First-principles data

Cs2Te3 in Cmc21 / HSE / net magnetization 0.0 Bohr magnetons per atom
Al7O3(PO4)5 in C2 / r²SCAN / net magnetization 0.0 Bohr magnetons per atom
Ni3GeSi5 in P3m1 / r²SCAN / net magnetization 0.0 Bohr magnetons per atom
Mg2O12Zr5 in P1 / r²SCAN / net magnetization 0.0 Bohr magnetons per atom
AgBaO6SbTi in F-43m / r²SCAN / net magnetization 0.0 Bohr magnetons per atom
Co4Ga5Pt in P4/m / r²SCAN / net magnetization 0.0 Bohr magnetons per atom
O5SiSrTi in C2/c / PBE0 / net magnetization 0.0 Bohr magnetons per atom
CuRbS3Te in P21/c / r²SCAN+rVV10 / net magnetization 0.0 Bohr magnetons per atom
BaLaPd2O4 in P4/mmm / r²SCAN / net magnetization 0.0 Bohr magnetons per atom
Co4HfMn3 in P4/mmm / r²SCAN / net magnetization 1.7 Bohr magnetons per atom
Cs3Ag in P-62m / r²SCAN (remark: the magnetic order is undecided) / net magnetization 0.1 Bohr magnetons per atom
Cd2SiTe4 in I-4 / r²SCAN+rVV10 / net magnetization 0.0 Bohr magnetons per atom
Ge2Mo2N5 in P63/mmc / r²SCAN / net magnetization 0.0 Bohr magnetons per atom
AuLiSn in P63/mmc / r²SCAN / net magnetization 0.0 Bohr magnetons per atom
Be2C2Ta in P-3m1 / r²SCAN / net magnetization 0.0 Bohr magnetons per atom
ClNNb in Pmmn / r²SCAN / net magnetization 0.0 Bohr magnetons per atom
Ca3GeTe4 in R3m / r²SCAN+rVV10 / net magnetization 0.0 Bohr magnetons per atom
Ca2GeO7Te in Imma / HSE / net magnetization 0.0 Bohr magnetons per atom
CaGeIS in P-3m1 / r²SCAN+rVV10 / net magnetization 0.0 Bohr magnetons per atom
HfNbP in Pnma / r²SCAN / net magnetization 0.0 Bohr magnetons per atom
MgN2Zn2 in I-4m2 / HSE / net magnetization 0.0 Bohr magnetons per atom
CuHgZnBr5 in C222 / r²SCAN+rVV10 / net magnetization 0.0 Bohr magnetons per atom
BaAl4 in I4/mmm / r²SCAN / net magnetization 0.0 Bohr magnetons per atom
Ca4SnTe5 in C2/m / r²SCAN / net magnetization 0.0 Bohr magnetons per atom
C4Hf12Mg3N12Y in Im-3m / r²SCAN / net magnetization 0.0 Bohr magnetons per atom
PrRu4B4 in P42/n / r²SCAN (remark: 4f moments left out) / net magnetization 0.0 Bohr magnetons per atom
NaO3Ta in R-3c / HSE / net magnetization 0.0 Bohr magnetons per atom
Ge4Li2S9 in Imm2 / r²SCAN+D4 / net magnetization 0.0 Bohr magnetons per atom
C2HfLu in R-3m / r²SCAN / net magnetization 0.0 Bohr magnetons per atom
HgMgSb4 in F222 / r²SCAN+rVV10 / net magnetization 0.0 Bohr magnetons per atom
Fe3Na6O16P4 in I-43d / r²SCAN+U (remark: the magnetic order is undecided) / net magnetization 0.0 Bohr magnetons per atom
Ga2O7Si2 in C2/m / r²SCAN / net magnetization 0.0 Bohr magnetons per atom